First-principles data

the BaCu$_{2}$Sb$_{2}$ (101) surface in #139 (top layer a half layer of Ba, then Cu, Sb and Cu) was studied in DFT (r2SCAN), where its work function equals 3.45 eV.
Within DFT (r2SCAN), the YSi$_{3}$ (001) surface in #139 (top layer Y, then 4 Si) is found to have a work function of 3.40 eV.
the ZrPd$_{5}$ (110) surface in #65 (top layer a half layer of Pd, then Pd, Pd and Zr) was studied in DFT (r2SCAN), where its work function equals 4.60 eV.
the Zr$_{3}$Co$_{2}$CuAl$_{3}$ (10$\bar{1}$0) surface in #189 (top layer a half layer of ZrCuAl, then Al) was studied in DFT (r2SCAN), where its work function equals 4.12 eV.
Within r²SCAN+rVV10, the (041) surface of TaPtTe5 in Cmcm (ending in Te over Te (out of PtTe2), Ta, Te and Te) is found to have a work function of 4.97 eV.
Within DFT (r2SCAN), the (100) surface of Yb2MgSi2 in P4/mbm (ending in Si over Yb) is found to have a work function of 3.72 eV.
the B2 YbZn (100) surface (top layer Yb, then Zn) was studied in DFT (r2SCAN), where its work function equals 3.11 eV.
Within DFT (r2SCAN), the (011) surface of TiTa2C3 in Immm (ending in C over Ta, C and Ta) is found to have a work function of 5.29 eV.
Within DFT (r2SCAN), the Ca$_{4}$MgRh (001) surface in #15 (top layer Ca, then Ca) is found to have a work function of 2.64 eV.
the A15 V$_{3}$Ir (100) surface (top layer V$_{2}$Ir, then V) was studied in DFT (r2SCAN), where its work function equals 4.73 eV.
Within DFT (r2SCAN), the BaIn$_{4}$ (001) surface in #139 (top layer In, then 2 In) is found to have a work function of 4.13 eV.
the Rh$_{6}$Sn$_{5}$B$_{2}$ (0001) surface in #189 (top layer Sn$_{2}$B, then 3 Rh) was studied in DFT (r2SCAN), where its work function equals 4.13 eV.
Within DFT (r2SCAN), the (101) surface of MgZr3N4 in I4/mmm (ending in ZrN over ZrN and MgN) is found to have a work function of 2.23 eV.
the Hf$_{2}$PtAl$_{3}$ (0001) surface in #166 (top layer 3 Al, then Hf) was studied in DFT (r2SCAN), where its work function equals 4.56 eV.
The (111) surface of FeSi-type RuSi in P213 (ending in Ru over 3 Si) was studied in DFT (r2SCAN), where its work function equals 4.68 eV.
Within DFT (r2SCAN), the Ta$_{2}$Si (100) surface in #140 (top layer a half layer of Ta, then Si) is found to have a work function of 4.01 eV.